DFT results

Within mBEEF, orthorhombic bismuth tungsten oxide [Aea2] is found to have a calculated widest gap near the Fermi level of 2.660 eV and a calculated gap between filled and empty levels of 2.660 eV.
A neutral Mn interstitial in monoclinic Ca5MnSe6 [C2/m] (36 atoms per supercell) was studied in HSE06, where its calculated widest gap near the Fermi level equals 1.700 eV, its calculated gap between filled and empty levels equals 0.000 eV, its net spin moment of the cell equals 18 μB and its largest spin moment on one atom equals 4.658 μB.